Simulation summary

Q: What does optB88-vdW//rev-vdW-DF2 give for the reaction HCOOH* + F* → HCOO* + HF* on Mo(110) precovered with 10.7 F per nm² (slab area 1.12 × 10⁻¹⁴ cm² per cell) (remark: the same calculation in rev-vdW-DF2 missed its lab check on clean surfaces' barriers; an adsorbed state may be short-lived; the layer rearranges into a higher form than its reference, and a lower one may exist; the layer has a lower arrangement that the search missed)?
A: The E_a,rev (from separately adsorbed products) is 0.37 eV.